{"compound": "Mn2Fe3Pd", "space_group": "C2/m", "system": "(010) surface, 5.3 Å film", "method": "DFT-PBEsol", "remark": "doubtful", "net magnetic moment [μB/atom]": 1.8}
{"compound": "TiAu4", "space_group": "I4/m", "system": "(101) surface, 16.9 Å film", "method": "DFT-PBEsol", "density of states within about 0.2 eV of the Fermi level [states/eV per atom]": 0.501}
{"compound": "kesterite Cu2GeTe4Zn", "method": "PBE0-1/3+SOC", "remark": "doubtful", "calculated widest gap near the Fermi level [eV]": 1.640}
{"compound": "TaP", "space_group": "I41md", "system": "Hf substituting for Ta, 1 in 18", "method": "PET-OMat-S+D3(BJ) (machine-learned potential)", "substitution energy [eV]": -0.4}
{"compound": "Ba3Mg2Zn", "space_group": "P4/mmm", "system": "(110) surface, 11.6 Å film", "method": "DFT-PBEsol", "work function [eV]": 2.5}
{"compound": "Al2CoFeMn2", "space_group": "P4mm, No. 99", "method": "DFT-r2SCAN", "remark": "doubtful: the cell isn't fully relaxed", "net magnetic moment [μB/atom]": 1.9}
{"compound": "B2NiRh3", "space_group": "C2/m, No. 12", "method": "DFT-HSE06", "density of states within about 0.4 eV of the Fermi level [states/eV per atom]": 0.412}
{"compound": "Pb4SSeTe2", "space_group": "R-3m, No. 166", "method": "DFT-HSE06", "calculated widest gap near the Fermi level [eV]": 0.988, "calculated gap between filled and empty levels [eV]": 0.988}
{"compound": "CoFeMn2", "system": "thin (11-20)-oriented layer, approx. thickness 7 Å, Ni instead of the outermost Mn", "method": "DFT (LDA)", "remark": "doubtful", "net magnetic moment [μB/atom]": 0.8}
{"compound": "I2Na4O", "space_group": "I4/mmm, No. 139", "system": "(1 0 0) surface plane, 11.6 Å thick film", "method": "HISS", "calculated smallest direct gap [eV]": 3.934}
{"compound": "ordered Hg0.4Zn0.6Se", "space_group": "Imm2, No. 44", "system": "(1 0 0) surface plane, 8.2 Å thick film", "method": "DFT-r2SCAN", "surface energy [J/m2]": 0.3}
{"compound": "Al6CuRu3", "space_group": "C2, No. 5", "system": "Mn dopant on a Cu site, 1/4 substitution", "method": "BEEF-vdW", "remark": "doubtful: it includes the strain energy of another functional's geometry", "substitution energy [eV]": -0.4}
{"compound": "Al5NbTi2", "space_group": "I4/mmm, No. 139", "system": "(1 0 0) surface plane, 3.9 Å thick film", "method": "HISS", "calculated band gap [eV]": 0.0}
{"compound": "CsI4RbTl2", "space_group": "P2/m, No. 10", "system": "In dopant on a Tl site (site 1 of 2), 1/8 substitution", "method": "r²SCAN+rVV10", "substitution energy [eV]": 0.5}
{"compound": "D022 TaAl3", "space_group": "I4/mmm", "system": "Bi substituting for Al (site 1 of 2), 1 in 27", "method": "r²SCAN+rVV10", "substitution energy [eV]": 3.7}
{"compound": "Ag2In3Sn2", "space_group": "C2/m, No. 12", "system": "(1 0 0) surface plane, 8.3 Å thick film", "method": "DFT-r2SCAN", "remark": "doubtful", "density of states within about 0.2 eV of the Fermi level [states/eV per atom]": 0.363}
{"compound": "AsHgPd5", "space_group": "P4/mmm, No. 123", "system": "Co dopant on a Pd site (12-fold site), 1/20 substitution", "method": "r²SCAN+rVV10", "density of states within about 0.4 eV of the Fermi level [states/eV per atom]": 0.361, "spin polarisation near the Fermi level [%]": -6.61, "net spin moment of the cell [μB]": 2.024, "largest spin moment on one atom [μB]": 2.065}
{"compound": "Fe2Pt", "system": "thin (001)-oriented layer, approx. thickness 11 Å, Co instead of the outermost Fe", "method": "DFT-HSE06", "net magnetic moment [μB/atom]": 2.1}
{"compound": "AgAlMo3Nb3", "space_group": "R3, No. 146", "system": "Re dopant on a Mo site, 16.7% Re-doped", "method": "v2-sregTM", "density of states within about 0.4 eV of the Fermi level [states/eV per atom]": 0.964}
{"compound": "Ti3Mn4Cr", "space_group": "Im-3m", "method": "MACE-MPA-0 (machine-learned potential)", "energy of mixing from Ti3Cr5 and Ti3Mn5 in the Im-3m structure [meV/atom]": -82.53, "Poisson's ratio (Hill average)": 0.331, "longitudinal speed of sound in a polycrystal [km/s]": 6.511, "transverse speed of sound in a polycrystal [km/s]": 3.271, "elastic Debye temperature [K]": 466.9}
{"compound": "BiLa3Sn4", "space_group": "I4/mcm, No. 140", "system": "neutral Bi vacancy defect, 32-atom supercell", "method": "DFT-HSE06", "density of states within about 0.4 eV of the Fermi level [states/eV per atom]": 0.477}
{"compound": "trigonal selenium", "system": "substitutional Mn atom, 5.56% Mn-doped", "method": "r²SCAN+rVV10", "net spin moment of the cell [μB]": 3.004, "largest spin moment on one atom [μB]": 3.608}
{"compound": "PtS", "space_group": "P42/mmc", "system": "P substituting for S, under +1.5% of biaxial strain in the (001) plane, 1 in 16", "method": "vdW-DF-C09", "remark": "doubtful: it includes the strain energy of another functional's geometry", "substitution energy [eV]": 0.8}
{"compound": "minium (red lead)", "system": "Tl dopant on a Pb site (3-fold site), 1/12 substitution", "method": "DFT-PBEsol", "substitution energy [eV]": 1.8}